Relaxed structures from a DFT study of Ge on As's site at the As core of the 90° Shockley partial in BAs (F-43m)

They can include metastable forms and reference structures, such as a clean host or a free molecule. Learned potentials proposed many of the starting structures, and made any amorphous part.

The defect in the dipole's cell (As287B288Ge, charge -3), relaxed in r2SCAN:
576
Lattice="16.5858 -16.6472 0.0114 18.557 16.6472 -0.0169 0 0 13.5337" pbc="T T T"
As 17.337 -14.207 0.041
B 19.244 -13.496 0.036
As 13.287 -11.45 0.024
As 19.155 -11.426 0.025
B 15.238 -10.741 0.027
B 21.069 -10.705 0.018
As 9.281 -8.692 0.016
As 15.204 -8.659 0.021
As 21.037 -8.655 0.014
B 11.255 -7.969 0.006
B 17.161 -7.966 0.02
As 17.179 -5.89 0.02
As 22.975 -5.934 0.004
B 24.911 -5.3 0.015
B 7.257 -5.172 0.014
B 13.263 -5.177 0.015
B 19.139 -5.202 0.016
As 24.941 -3.277 0.014
As 30.634 -3.192 0.022
As 7.191 -3.08 0.01
As 13.341 -3.089 0.017
As 19.22 -3.129 0.021
B 3.219 -2.43 0.037
B 15.355 -2.416 0.019
B 21.182 -2.445 0.014
As 21.343 -0.368 0.026
As 32.333 -0.369 0.037
As 15.572 -0.34 0.032
B 17.556 0.349 0.02
B 23.293 0.281 0.018
As 17.792 2.422 0.017
As 29.99 2.361 0.028
As 6.494 2.49 0.015
As 12.063 2.555 0.028
B 19.783 3.114 0.016
B 31.933 3.119 0.023
B 13.999 3.181 0.013
As 14.076 5.232 0.007
As 19.89 5.19 0.012
B 27.84 5.829 0
B 16.02 5.906 0.01
B 21.874 5.871 0.011
As 16.052 7.967 0.009
As 21.906 7.957 0.009
B 12.193 8.649 -0.005
B 23.876 8.65 0.005
B 17.995 8.662 0.008
As 12.183 10.689 -0.007
As 17.976 10.733 0.011
As 23.86 10.747 0.005
B 14.102 11.398 0
B 19.916 11.432 0.01
As 19.841 13.508 0.017
B 15.941 14.188 0.013
As 3.005 -0.337 0.088
B 30.366 0.289 0.081
B 1.017 0.353 0.067
B 6.744 0.394 0.088
B 11.602 0.572 0.304
B 9.951 0.567 1
As 9.328 2.544 1.532
As 10.304 -3.008 1.597
B 26.184 0.264 1.614
B 7.364 5.971 1.647
As 14.411 -14.22 1.727
B 16.335 -13.504 1.728
As 16.239 -11.431 1.718
As 22.042 -11.396 1.7
B 12.255 -10.79 1.713
B 18.173 -10.732 1.715
As 12.236 -8.679 1.704
As 18.137 -8.66 1.711
As 23.933 -8.646 1.679
B 8.291 -7.97 1.707
B 14.21 -7.972 1.713
B 20.077 -7.962 1.706
B 25.877 -7.998 1.693
As 25.875 -5.971 1.695
As 14.229 -5.877 1.714
As 20.093 -5.898 1.707
As 8.291 -5.844 1.7
B 27.799 -5.285 1.691
B 16.21 -5.195 1.714
B 22.039 -5.219 1.698
B 10.28 -5.127 1.655
As 22.109 -3.151 1.703
As 27.789 -3.244 1.672
As 4.246 -3.104 1.729
As 16.292 -3.115 1.719
B 24.056 -2.494 1.699
B 29.687 -2.509 1.707
B 6.201 -2.366 1.739
B 12.386 -2.354 1.69
B 18.278 -2.427 1.715
As 29.375 -0.469 1.723
As 18.455 -0.351 1.728
As 24.175 -0.398 1.71
B 20.434 0.336 1.722
B 33.243 0.341 1.727
B 14.691 0.365 1.735
As 26.736 2.283 1.683
As 14.898 2.441 1.708
As 20.731 2.405 1.709
As 3.644 2.454 1.721
B 28.866 2.959 1.7
B 16.861 3.126 1.71
B 22.772 3.071 1.705
B 5.52 3.196 1.698
B 11.179 3.31 1.688
As 28.828 5.099 1.696
As 16.964 5.199 1.703
As 22.855 5.159 1.7
As 11.205 5.314 1.691
B 24.861 5.82 1.691
B 13.143 5.942 1.694
B 18.928 5.891 1.703
As 24.878 7.943 1.692
As 13.158 7.98 1.69
As 18.965 7.967 1.701
B 15.09 8.666 1.697
B 20.925 8.661 1.7
As 15.069 10.723 1.698
As 20.91 10.745 1.703
B 16.993 11.425 1.701
B 22.865 11.454 1.7
As 16.917 13.494 1.704
B 18.831 14.201 1.707
As 18.623 16.292 1.72
As 12.727 -0.282 1.774
B 3.971 0.375 1.79
As 6.038 -0.266 1.882
As 9.847 -0.236 3.036
B 9.405 -2.299 3.298
B 8.351 3.28 3.255
As 8.333 5.302 3.316
As 17.331 -14.207 3.422
B 19.242 -13.493 3.42
As 13.285 -11.454 3.404
As 19.153 -11.426 3.407
B 15.237 -10.744 3.407
B 21.072 -10.719 3.398
As 9.279 -8.691 3.397
As 15.204 -8.663 3.403
As 21.039 -8.662 3.395
B 11.249 -7.958 3.39
B 17.161 -7.969 3.402
B 22.969 -7.975 3.378
As 17.181 -5.892 3.402
As 22.975 -5.933 3.386
As 11.257 -5.838 3.375
B 24.913 -5.298 3.379
B 13.251 -5.162 3.406
B 19.14 -5.201 3.399
B 7.31 -5.114 3.402
As 24.938 -3.27 3.38
As 30.626 -3.189 3.399
As 13.308 -3.065 3.416
As 19.225 -3.128 3.402
As 7.299 -2.976 3.4
B 26.847 -2.593 3.374
B 3.198 -2.434 3.414
B 15.336 -2.408 3.416
B 21.187 -2.443 3.399
As 26.625 -0.577 3.42
As 21.362 -0.367 3.413
As 32.319 -0.37 3.415
As 2.968 -0.341 3.437
B 23.33 0.284 3.427
B 30.356 0.282 3.381
B 0.985 0.352 3.425
B 17.538 0.351 3.434
As 23.716 2.346 3.416
As 17.791 2.424 3.405
As 29.988 2.357 3.383
As 12.027 2.484 3.377
As 6.472 2.558 3.403
B 25.818 2.993 3.401
B 13.976 3.144 3.396
B 19.782 3.116 3.399
B 31.929 3.116 3.39
As 25.842 5.112 3.399
As 14.064 5.211 3.386
As 19.892 5.194 3.394
B 27.838 5.83 3.388
B 16.013 5.895 3.393
B 21.879 5.877 3.39
B 10.253 5.973 3.376
As 10.253 7.996 3.38
As 16.046 7.961 3.389
As 21.914 7.968 3.389
B 12.193 8.654 3.378
B 17.99 8.658 3.392
B 23.892 8.668 3.383
As 12.18 10.692 3.371
As 17.97 10.731 3.392
As 23.888 10.78 3.386
B 14.099 11.401 3.393
B 19.908 11.429 3.393
As 19.828 13.505 3.397
B 15.935 14.189 3.396
As 15.541 -0.333 3.456
B 11.79 0.397 3.45
B 6.93 0.563 3.705
B 8.573 0.559 4.411
As 9.191 2.525 4.933
As 10.292 -3.008 5.048
B 27.521 0.291 5.025
B 7.371 5.958 5.033
As 14.392 -14.225 5.112
B 16.325 -13.511 5.112
As 16.233 -11.436 5.102
As 22.039 -11.388 5.097
B 12.279 -10.756 5.093
B 18.169 -10.736 5.1
As 12.252 -8.661 5.084
As 18.134 -8.664 5.095
As 23.936 -8.649 5.065
B 8.29 -7.973 5.09
B 14.22 -7.963 5.093
B 20.074 -7.969 5.088
B 25.873 -7.983 5.078
As 25.869 -5.954 5.079
As 14.238 -5.875 5.091
As 20.089 -5.906 5.089
As 8.291 -5.85 5.089
B 27.805 -5.298 5.073
B 16.218 -5.194 5.094
B 22.032 -5.231 5.08
B 10.274 -5.128 5.072
As 27.786 -3.267 5.061
As 22.098 -3.175 5.085
As 4.226 -3.123 5.094
As 16.305 -3.117 5.097
B 24.039 -2.558 5.078
B 29.651 -2.498 5.087
B 6.16 -2.37 5.091
B 18.291 -2.426 5.096
B 12.337 -2.348 5.129
As 24.308 -0.535 5.054
As 18.486 -0.35 5.108
As 29.46 -0.41 5.087
B 20.458 0.341 5.102
B 33.218 0.338 5.121
B 3.851 0.37 5.136
As 26.984 2.331 5.061
As 14.883 2.441 5.099
As 20.728 2.412 5.092
As 3.64 2.46 5.1
B 16.857 3.122 5.095
B 22.748 3.089 5.085
B 28.954 3.074 5.078
B 5.523 3.215 5.099
B 11.129 3.181 5.064
As 11.177 5.241 5.063
As 16.963 5.197 5.087
As 22.848 5.172 5.083
As 28.878 5.161 5.078
B 13.122 5.906 5.074
B 18.928 5.887 5.087
B 24.848 5.85 5.074
As 13.147 7.956 5.068
As 18.964 7.963 5.083
As 24.872 7.957 5.076
B 15.084 8.649 5.08
B 20.924 8.654 5.083
As 15.068 10.707 5.077
As 20.906 10.737 5.082
B 16.99 11.423 5.084
B 22.858 11.441 5.078
As 16.918 13.496 5.086
B 18.835 14.201 5.093
As 18.629 16.293 5.117
As 5.802 -0.287 5.182
B 14.574 0.371 5.16
As 12.495 -0.258 5.252
As 8.678 -0.266 6.414
As 26.645 -0.589 6.601
B 26.866 -2.6 6.749
B 9.136 -2.329 6.672
B 25.823 3.002 6.726
B 8.348 3.26 6.666
As 25.846 5.119 6.747
As 8.323 5.288 6.72
As 12.184 10.671 6.749
As 17.336 -14.207 6.806
B 19.244 -13.496 6.802
As 13.282 -11.453 6.791
As 19.155 -11.425 6.792
B 15.236 -10.744 6.794
B 21.069 -10.704 6.784
As 9.282 -8.689 6.783
As 15.203 -8.66 6.788
As 21.039 -8.653 6.78
B 11.255 -7.968 6.773
B 17.161 -7.966 6.787
B 22.971 -7.969 6.761
As 11.271 -5.859 6.757
As 17.182 -5.889 6.788
As 22.978 -5.927 6.769
B 24.916 -5.291 6.778
B 7.258 -5.172 6.78
B 13.263 -5.176 6.782
B 19.144 -5.199 6.784
As 24.949 -3.262 6.773
As 30.631 -3.199 6.772
As 7.192 -3.08 6.777
As 13.343 -3.088 6.785
As 19.23 -3.125 6.788
B 3.218 -2.43 6.802
B 15.357 -2.415 6.788
B 21.198 -2.441 6.78
As 21.398 -0.367 6.777
As 32.284 -0.38 6.827
As 15.577 -0.34 6.806
B 17.567 0.348 6.798
B 23.387 0.284 6.753
B 30.26 0.292 6.831
B 1.012 0.353 6.828
As 17.796 2.422 6.789
As 23.73 2.351 6.751
As 29.971 2.369 6.793
As 6.494 2.49 6.781
As 12.063 2.555 6.796
B 19.788 3.112 6.788
B 31.927 3.111 6.79
B 13.999 3.181 6.78
As 14.076 5.231 6.772
As 19.892 5.188 6.781
B 27.841 5.833 6.767
B 16.02 5.907 6.776
B 21.877 5.868 6.78
B 10.25 5.954 6.752
As 10.251 7.986 6.754
As 16.052 7.968 6.773
As 21.907 7.956 6.777
B 12.195 8.637 6.757
B 17.994 8.662 6.774
B 23.876 8.651 6.771
As 17.975 10.733 6.774
As 23.86 10.748 6.772
B 14.099 11.39 6.764
B 19.915 11.431 6.776
As 19.84 13.507 6.782
B 15.935 14.182 6.78
As 3.003 -0.338 6.851
B 6.746 0.394 6.854
B 11.601 0.572 7.072
B 9.95 0.567 7.767
As 9.328 2.543 8.299
As 23.934 -8.643 8.447
B 10.281 -5.126 8.421
As 27.814 -3.308 8.43
As 10.304 -3.007 8.364
B 26.239 0.275 8.375
As 26.747 2.307 8.438
B 7.365 5.973 8.414
As 14.414 -14.22 8.492
B 16.338 -13.503 8.493
As 16.24 -11.43 8.485
As 22.043 -11.394 8.466
B 12.258 -10.787 8.481
B 18.175 -10.73 8.482
As 12.238 -8.676 8.472
As 18.141 -8.657 8.478
B 8.292 -7.968 8.475
B 14.212 -7.97 8.48
B 20.082 -7.957 8.473
B 25.876 -7.994 8.462
As 25.875 -5.964 8.464
As 14.231 -5.875 8.481
As 20.101 -5.892 8.475
As 8.291 -5.842 8.467
B 27.813 -5.328 8.452
B 16.214 -5.193 8.481
B 22.05 -5.209 8.465
As 4.246 -3.105 8.494
As 16.298 -3.112 8.486
As 22.126 -3.141 8.472
B 29.708 -2.575 8.492
B 24.082 -2.482 8.462
B 6.202 -2.366 8.505
B 12.386 -2.353 8.457
B 18.289 -2.426 8.483
As 18.491 -0.352 8.498
As 24.258 -0.399 8.483
As 12.727 -0.282 8.542
B 20.5 0.333 8.495
B 33.245 0.341 8.49
B 14.69 0.366 8.502
As 14.898 2.442 8.475
As 20.75 2.404 8.479
As 3.646 2.455 8.486
B 28.877 2.97 8.472
B 16.861 3.127 8.477
B 22.791 3.064 8.475
B 5.521 3.197 8.464
B 11.178 3.31 8.455
As 28.832 5.109 8.467
As 16.964 5.2 8.469
As 22.862 5.157 8.469
As 11.205 5.313 8.459
B 24.864 5.829 8.459
B 13.143 5.939 8.46
B 18.928 5.891 8.47
As 24.879 7.948 8.459
As 13.16 7.974 8.456
As 18.965 7.967 8.467
B 15.091 8.662 8.462
B 20.926 8.661 8.467
As 15.071 10.718 8.463
As 20.91 10.744 8.469
B 16.994 11.422 8.466
B 22.865 11.454 8.467
As 16.919 13.489 8.47
B 18.832 14.199 8.471
As 18.627 16.291 8.479
As 29.474 -0.548 8.616
As 6.04 -0.266 8.646
B 3.975 0.375 8.552
As 9.845 -0.237 9.803
As 27.224 -0.578 9.911
B 8.351 3.281 10.021
B 22.981 -7.959 10.145
As 11.258 -5.836 10.141
B 26.922 -2.585 10.119
B 9.405 -2.299 10.065
As 12.026 2.484 10.144
As 8.333 5.303 10.083
B 10.253 5.973 10.143
As 10.254 7.996 10.148
B 12.198 8.642 10.146
As 12.19 10.674 10.143
As 17.336 -14.205 10.187
B 19.246 -13.49 10.185
As 13.29 -11.451 10.173
As 19.157 -11.422 10.174
B 15.241 -10.742 10.174
B 21.077 -10.712 10.165
As 9.282 -8.687 10.165
As 15.207 -8.66 10.17
As 21.047 -8.652 10.162
B 11.251 -7.955 10.158
B 17.164 -7.966 10.169
As 17.185 -5.89 10.168
As 22.992 -5.909 10.156
B 24.938 -5.252 10.153
B 13.252 -5.16 10.172
B 19.146 -5.198 10.167
B 7.31 -5.113 10.169
As 24.973 -3.199 10.157
As 30.646 -3.214 10.192
As 13.309 -3.064 10.182
As 19.235 -3.124 10.169
As 7.298 -2.975 10.167
B 3.2 -2.434 10.178
B 15.338 -2.407 10.181
B 21.203 -2.443 10.17
As 21.433 -0.371 10.2
As 32.375 -0.374 10.194
As 2.976 -0.34 10.197
As 15.545 -0.333 10.218
B 23.458 0.281 10.24
B 30.43 0.289 10.21
B 0.999 0.353 10.183
B 11.788 0.397 10.216
B 17.548 0.351 10.193
As 17.794 2.424 10.169
As 23.752 2.354 10.194
As 30.004 2.362 10.159
As 6.472 2.558 10.17
B 25.834 3.007 10.169
B 13.975 3.145 10.162
B 19.788 3.115 10.164
B 31.943 3.119 10.158
As 25.85 5.121 10.164
As 14.064 5.211 10.154
As 19.894 5.193 10.159
B 27.844 5.837 10.159
B 16.012 5.895 10.159
B 21.881 5.876 10.157
As 16.046 7.96 10.156
As 21.915 7.968 10.155
B 17.99 8.657 10.159
B 23.892 8.669 10.151
As 17.971 10.729 10.159
As 23.887 10.781 10.153
B 14.109 11.382 10.166
B 19.909 11.428 10.159
As 19.83 13.504 10.162
B 15.951 14.181 10.168
B 6.929 0.563 10.471
B 8.572 0.559 11.178
B 27.57 0.299 11.725
As 9.19 2.525 11.7
As 23.939 -8.646 11.832
B 25.875 -7.977 11.843
As 25.877 -5.945 11.848
B 27.817 -5.3 11.836
B 10.274 -5.128 11.839
As 27.802 -3.271 11.837
As 10.291 -3.007 11.815
As 27.001 2.327 11.811
B 11.129 3.181 11.831
As 11.177 5.24 11.83
As 28.885 5.163 11.847
B 24.85 5.848 11.842
B 13.122 5.906 11.844
B 7.372 5.96 11.799
As 13.148 7.957 11.841
As 18.964 7.964 11.85
As 24.873 7.956 11.844
B 15.086 8.645 11.849
B 20.924 8.655 11.849
As 20.906 10.737 11.849
B 22.858 11.442 11.846
As 14.406 -14.223 11.88
B 16.333 -13.507 11.879
As 16.237 -11.434 11.869
As 22.04 -11.386 11.864
B 12.284 -10.752 11.861
B 18.172 -10.734 11.866
As 12.254 -8.658 11.851
As 18.136 -8.663 11.861
B 8.29 -7.973 11.857
B 14.221 -7.961 11.859
B 20.075 -7.967 11.855
As 14.238 -5.874 11.857
As 20.091 -5.906 11.856
As 8.29 -5.849 11.857
B 16.218 -5.193 11.859
B 22.032 -5.231 11.851
As 22.099 -3.179 11.858
As 4.226 -3.123 11.861
As 16.305 -3.117 11.861
B 24.031 -2.549 11.871
B 29.67 -2.499 11.869
B 6.16 -2.37 11.858
B 18.291 -2.426 11.859
B 12.336 -2.348 11.895
As 18.488 -0.351 11.865
As 29.532 -0.398 11.9
As 5.802 -0.286 11.949
B 20.464 0.34 11.861
B 33.274 0.342 11.89
B 3.851 0.371 11.903
B 14.572 0.372 11.922
As 14.883 2.441 11.864
As 20.731 2.412 11.856
As 3.64 2.461 11.867
B 16.856 3.122 11.858
B 22.754 3.088 11.855
B 28.965 3.077 11.852
B 5.524 3.216 11.866
As 16.962 5.198 11.853
As 22.85 5.171 11.85
B 18.928 5.887 11.852
As 15.073 10.701 11.853
B 16.995 11.419 11.853
As 16.927 13.491 11.86
B 18.843 14.2 11.86
As 18.659 16.295 11.876
As 24.321 -0.533 11.988
As 12.494 -0.258 12.017
As 8.677 -0.266 13.182
Ge 26.644 -0.588 13.309
B 9.136 -2.329 13.439
B 8.348 3.261 13.433
B 22.968 -7.973 13.528
As 11.27 -5.86 13.523
B 26.84 -2.605 13.496
As 23.714 2.343 13.526
B 25.824 2.981 13.496
As 25.846 5.106 13.512
As 8.324 5.289 13.486
B 10.251 5.955 13.517
As 10.253 7.988 13.52
